crystal; space group; system; theory; result
GaAl₂P₃; P3m1; temperature: 300; Boltzmann equation in r²SCAN+rVV10; "mean lattice thermal conductivity in r2SCAN with dispersion forces at 300 K 52.0 W/(m K); lattice thermal conductivity in its worst direction at 300 K by the Boltzmann equation in r2SCAN 37.64 W/(m K); ratio of the best direction's lattice thermal conductivity to the worst's at 300 K by the Boltzmann equation in r2SCAN 1.57; mean width of the phonons, as a share of their frequency, at 300 K by the Boltzmann equation in r2SCAN 0.45 %; share of the lattice thermal conductivity that is tunnelling between modes at 300 K by the Boltzmann equation in r2SCAN 0.30 %"
PbSiO₄; I4̄; -; r2SCAN; formation energy -1.77 eV per atom
CdIn₄P₄S; R3m; -; r²SCAN+rVV10, without spin-orbit coupling, at 300 K; "density-of-states mass of the electrons 0.09 mₑ; density-of-states mass of the holes 1.49 mₑ"
Zn2Sn3O8; P4332; -; r2SCAN; "shear modulus 52 GPa; Young's modulus 136 GPa"